Computed values

## aqueous conversion of [Sn(C2H4O2)(OH)(H2O)2]⁺ (distorted seesaw, singlet, ligand bound by 1 carboxyl O, protonated at carboxyl O) to [Sn(C2H3O2)(H2O)3]⁺ (square pyramidal, singlet, ligand bound by 2 carboxyl O), balanced by liquid water; ligand, in any protonation state: acetate
LC-ωPBE-D3(BJ)/SMD//B3LYP-D4 with no outer waters results
remark: not checked against measurements
standard Gibbs energy change at 25 °C: -9.5 kJ/mol

## the aqueous conversion of [MnCl3(H2O)2]⁻ (trigonal bipyramidal, sextet) to [MnCl3(H2O)]⁻ (tetrahedral, sextet), balanced by liquid water
r2SCAN-D4/SMD//B3LYP-D4 with no outer waters results
remark: not checked against measurements
standard Gibbs energy change at 25 °C: -4.6 kJ/mol

## aqueous conversion of [Y(NO3)(H2O)7]²⁺ (dodecahedral, singlet, ligand bound by 1 O) to [Y(NO3)(H2O)6]²⁺ (dodecahedral, singlet, ligand bound by 2 O), balanced by liquid water; ligand, in any protonation state: nitrate
ωB97M-V/SMD//B3LYP-D4 with 12 explicit outer waters and a learned potential's vibrations results
remark: not checked against measurements; unsure by about 10 kJ/mol
standard Gibbs energy change at 25 °C: 20.0 kJ/mol

## aqueous conversion of [Ta(SO4)2(OH)(H2O)3] (dodecahedral, singlet, ligand bound by 4 sulfuryl O) to [Ta(SO4)2(OH)(H2O)4] (pentagonal bipyramidal, singlet, ligand bound by 2 sulfuryl O), balanced by liquid water; ligand, in any protonation state: sulfate
r2SCAN-D4/SMD//B3LYP-D4 with no outer waters results
remark: not checked against measurements
standard Gibbs energy change at 25 °C: 5.1 kJ/mol

## aqueous conversion of [Fe(CH2N5)(H2O)5]⁺ (octahedral, quintet, ligand bound by 1 ring N) to [Fe(CH2N5)(H2O)4]⁺ (trigonal bipyramidal, quintet, ligand bound by 1 ring N), balanced by liquid water; ligand, in any protonation state: 5-aminotetrazolate
ωB97M-V/SMD//B3LYP-D4 with no outer waters results
remark: not checked against measurements
standard Gibbs energy change at 25 °C: 11.5 kJ/mol

## the aqueous conversion of [Ce(C2H4NO2)(OH)(H2O)5]⁺ (distorted dodecahedral, doublet, ligand bound by 1 amine N and 1 carboxyl O) to [Ce(C2H4NO2)(OH)(H2O)4]⁺ (pentagonal bipyramidal, doublet, ligand bound by 1 amine N and 1 carboxyl O), balanced by liquid water; ligand, in any protonation state: glycinate
r2SCAN-D4/SMD//B3LYP-D4 with no outer waters results
remark: not checked against measurements; Ce's f orbital was held fixed, which can move it by several kJ/mol
standard Gibbs energy change at 25 °C: 3.4 kJ/mol

## aqueous conversion of [CeF(H2O)7]³⁺ (square antiprismatic, singlet) to [CeF(H2O)6]³⁺ (pentagonal bipyramidal, singlet), balanced with H2O(l)
ωB97M-V/SMD//B3LYP-D4 with no outer waters results
remark: not checked against measurements
standard Gibbs energy change at 25 °C: 14.9 kJ/mol

## the aqueous conversion of [InCl3(OH)(H2O)2]⁻ (distorted octahedral, singlet) to [InCl3(OH)]⁻ (tetrahedral, singlet), balanced by liquid water
LC-ωPBE-D3(BJ)/SMD//B3LYP-D4 with no outer waters results
remark: not checked against measurements
standard Gibbs energy change at 25 °C: -26.7 kJ/mol

## aqueous conversion of [Ru(C2H3O2)2(H2O)4]⁺ (octahedral, doublet, ligand bound by 2 carboxyl O) to [Ru(C2H3O2)(C2H4O2)(OH)(H2O)3]⁺ (octahedral, doublet, ligand bound by 2 carboxyl O, protonated at carboxyl O), balanced by liquid water; ligand, in any protonation state: acetate
PBE0-D3(BJ)/SMD//B3LYP-D4 with no outer waters results
remark: not checked against measurements
standard Gibbs energy change at 25 °C: 0.9 kJ/mol

## aqueous conversion of [YF3(H2O)4] (capped octahedral, singlet) to [YF3(H2O)3] (octahedral, singlet), balanced with H2O(l)
PBE0-D3(BJ)/SMD//B3LYP-D4 with no outer waters results
remark: not checked against measurements
standard Gibbs energy change at 25 °C: -7.8 kJ/mol

## aqueous conversion of [MoO2(C2H2O3)(OH)(H2O)]⁻ (distorted octahedral, singlet, ligand bound by 1 alcohol O and 1 carboxyl O) to [MoO3(C2H3O3)(H2O)]⁻ (octahedral, singlet, ligand bound by 1 alcohol OH and 1 carboxyl O, protonated at coordinated alcohol O), balanced by liquid water; ligand, in any protonation state: glycolate
ωB97M-V/SMD//B3LYP-D4 with no outer waters results
remark: not checked against measurements
standard Gibbs energy change at 25 °C: 23.7 kJ/mol

## aqueous conversion of [HfF3(OH)(H2O)2] (octahedral, singlet) to [HfF3(OH)(H2O)3] (capped octahedral, singlet), balanced with H2O(l)
LC-ωPBE-D3(BJ)/SMD//B3LYP-D4 with no outer waters results
remark: not checked against measurements
standard Gibbs energy change at 25 °C: 36.0 kJ/mol

## aqueous conversion of [Cu(C4H13N3)(H2O)2]²⁺ (square pyramidal, doublet, ligand bound by 3 amine N) to [Cu(C4H13N3)(H2O)]²⁺ (square planar, doublet, ligand bound by 3 amine N), balanced by liquid water; ligand, in any protonation state: diethylenetriamine
PBE0-D3(BJ)/SMD//B3LYP-D4 with no outer waters results
remark: not checked against measurements
standard Gibbs energy change at 25 °C: 7.9 kJ/mol

## aqueous conversion of [Bi(C2H3N3)(H2O)7]³⁺ (square antiprismatic, singlet, ligand bound by 1 ring N, protonated at ring N) to [Bi(C2H3N3)(H2O)6]³⁺ (pentagonal bipyramidal, singlet, ligand bound by 1 ring N, protonated at ring N), balanced by liquid water; ligand, in any protonation state: 1,2,4-triazole
PBE0-D3(BJ)/SMD//B3LYP-D4 with no outer waters results
remark: not checked against measurements
standard Gibbs energy change at 25 °C: 13.3 kJ/mol

## aqueous conversion of [Ru(C4H4O5)(H2O)4]⁺ (octahedral, doublet, ligand bound by 1 alcohol O and 1 carboxyl O, protonated at carboxyl O) to [Ru(C4H5O5)(OH)(H2O)4]⁺ (octahedral, doublet, ligand bound by 1 carboxyl O, protonated at alcohol O and carboxyl O), balanced by liquid water; ligand, in any protonation state: L-malate
LC-ωPBE-D3(BJ)/SMD//B3LYP-D4 with no outer waters results
remark: not checked against measurements
standard Gibbs energy change at 25 °C: 29.7 kJ/mol

## aqueous conversion of [MoCl2(OH)4]²⁻ (octahedral, triplet) to [MoOCl2(OH)2]²⁻ (trigonal bipyramidal, singlet), balanced with H2O(l)
ωB97M-V/SMD//B3LYP-D4 with no outer waters results
remark: not checked against measurements
standard Gibbs energy change at 25 °C: 6.5 kJ/mol

## aqueous conversion of [RuO2F(OH)2]⁻ (trigonal bipyramidal, singlet) to [RuO2F(OH)2]⁻ (trigonal bipyramidal, triplet)
LC-ωPBE-D3(BJ)/SMD//B3LYP-D4 with no outer waters results
remark: not checked against measurements; a closed shell was kept, though an open one is lower
standard Gibbs energy change at 25 °C: -12.8 kJ/mol

## the aqueous conversion of [SnCl2(H2O)4]²⁺ (octahedral, singlet) to [SnCl2(H2O)5]²⁺ (pentagonal bipyramidal, singlet), balanced by liquid water
r2SCAN-D4/SMD//B3LYP-D4 with no outer waters results
remark: not checked against measurements
standard Gibbs energy change at 25 °C: 9.3 kJ/mol

## aqueous conversion of [WO(HO2)(H2O2)(O2)(OH)] (roughly pentagonal bipyramidal, singlet, ligand bound by 3 O and 2 OH, protonated at O and coordinated O ×2) to [WO(HO2)2(O2)(H2O)] (pentagonal bipyramidal, singlet, ligand bound by 4 O and 1 OH, protonated at O and coordinated O), balanced by liquid water; ligand, in any protonation state: peroxide
LC-ωPBE-D3(BJ)/SMD//B3LYP-D4 with no outer waters results
remark: not checked against measurements
standard Gibbs energy change at 25 °C: 3.9 kJ/mol

## aqueous conversion of [Pb(NH2OH)(OH)(H2O)4]⁺ (distorted pentagonal pyramidal, singlet, ligand bound by 1 amine N, protonated at O on N) to [Pb(NH2OH)(OH)(H2O)2]⁺ (seesaw, singlet, ligand bound by 1 amine N, protonated at O on N), balanced by liquid water; ligand, in any protonation state: hydroxylamine
PBE0-D3(BJ)/SMD//B3LYP-D4 with no outer waters results
remark: not checked against measurements
standard Gibbs energy change at 25 °C: -26.0 kJ/mol

## aqueous conversion of [Y(HO2)(OH)(H2O)5]⁺ (distorted dodecahedral, singlet, ligand bound by 1 O and 1 OH, protonated at coordinated O) to [Y(HO2)(OH)(H2O)4]⁺ (pentagonal bipyramidal, singlet, ligand bound by 1 O and 1 OH, protonated at coordinated O), balanced by liquid water; ligand, in any protonation state: peroxide
LC-ωPBE-D3(BJ)/SMD//B3LYP-D4 with no outer waters results
remark: not checked against measurements
standard Gibbs energy change at 25 °C: -8.3 kJ/mol

## aqueous conversion of [Cu(C5HF6O2)(H2O)2] (distorted tetrahedral, singlet, ligand bound by 2 carbonyl O) to [Cu(C5HF6O2)(H2O)] (T-shaped, singlet, ligand bound by 2 carbonyl O), balanced by liquid water; ligand, in any protonation state: hexafluoroacetylacetonate
PBE0-D3(BJ)/SMD//B3LYP-D4 with no outer waters results
remark: not checked against measurements
standard Gibbs energy change at 25 °C: -7.0 kJ/mol

## the aqueous conversion of [HfF3(OH)(H2O)2] (octahedral, singlet) to [HfF3(OH)(H2O)4] (dodecahedral, singlet), balanced by liquid water
ωB97M-V/SMD//B3LYP-D4 with no outer waters results
remark: not checked against measurements
standard Gibbs energy change at 25 °C: 34.1 kJ/mol

## the aqueous conversion of [Cu(NO3)(H2O)3] (tetrahedral, singlet, ligand bound by 1 O) to [Cu(NO3)(H2O)] (linear, singlet, ligand bound by 1 O), balanced by liquid water; ligand, in any protonation state: nitrate
ωB97M-V/SMD//B3LYP-D4 with 12 explicit outer waters and a learned potential's vibrations results
remark: not checked against measurements; unsure by about 10 kJ/mol
standard Gibbs energy change at 25 °C: 8.0 kJ/mol